Calculated properties

LaRh3B in Pm-3m, Al substitutional on B, 25% Al-doped
functional: r²SCAN
lattice constant a: 4.335 Å
mean distance from the doped site to its 6 nearest neighbours: 2.335 Å
change in volume per atom: 5.418 %

BaInCrF6 in P3m1, Cd substitutional on In, 1 of 6 replaced
functional: r²SCAN
lattice constant a: 5.745 Å
lattice constant c: 4.670 Å
mean distance from the doped site to its 12 nearest neighbours: 2.882 Å
change in volume per atom: -0.156 %

Sc2Ir2O7 in Fd-3m, Cr substitutional on Ir, 1 of 8 replaced
functional: r²SCAN
lattice constant a: 9.839 Å
mean distance from the doped site to its 6 nearest neighbours: 1.947 Å
change in volume per atom: -0.389 %

ordered HfTa1.5Nb1.5C4 in C2/m, Ti substitutional on Hf, 1 of 4 replaced
functional: r²SCAN
lattice constant a: 11.00 Å
lattice constant b: 6.348 Å
lattice constant c: 6.362 Å
mean distance from the doped site to its 6 nearest neighbours: 2.217 Å
change in volume per atom: -1.119 %

BaMgBi2 in P4/nmm
functional: PBEsol
lattice constant a: 4.658 Å
lattice constant c: 12.24 Å
density: 7.250 g/cm³
mean distance to the nearest neighbour: 3.211 Å
shortest distance between two atoms: 2.967 Å

NaBiZr2O6 in R3, N substituting for O (4-fold site), 1 in 18
functional: HSE06
lattice constant a: 5.744 Å
lattice constant c: 14.44 Å
mean distance from the doped site to its 4 nearest neighbours: 2.350 Å
change in volume per atom: 0.977 %

epsilon-VPO5 in Cc, Ge substituting for P, 1 in 4
functional: r²SCAN
lattice constant a: 7.307 Å
lattice constant b: 7.037 Å
lattice constant c: 7.326 Å
mean distance from the doped site to its 4 nearest neighbours: 1.742 Å
change in volume per atom: 3.496 %

La6CoTe2 in P31m, Ba substituting for La (13-fold site), 1 in 18
functional: r²SCAN
remark: doubtful: the cells may differ in a second way, such as a distortion that only some of them made, so their differences needn't come from the stated change
lattice constant a: 8.811 Å
lattice constant c: 4.125 Å
mean distance from the doped site to its 13 nearest neighbours: 3.811 Å
change in volume per atom: 1.915 %

TiSbTe in Immm
functional: r²SCAN
lattice constant a: 3.767 Å
lattice constant b: 5.693 Å
lattice constant c: 13.07 Å
density: 7.045 g/cm³
mean distance to the nearest neighbour: 2.824 Å
mean distance from Te to its 4 nearest neighbours: 2.941 Å

Ni7Sn in Fm-3m
functional: PBEsol
lattice constant a: 7.157 Å

lithium hexachloroniobate in R-3, W substitutional on Nb, 1 of 4 replaced
functional: r²SCAN
lattice constant a: 6.217 Å
lattice constant c: 16.93 Å
mean distance from the doped site to its 6 nearest neighbours: 2.333 Å
change in volume per atom: -0.696 %

NaZr2AsTe2 in R-3m
functional: r²SCAN
lattice constant a: 4.020 Å
lattice constant c: 32.50 Å
density: 5.865 g/cm³
mean distance to the nearest neighbour: 2.874 Å
shortest distance between two atoms: 2.708 Å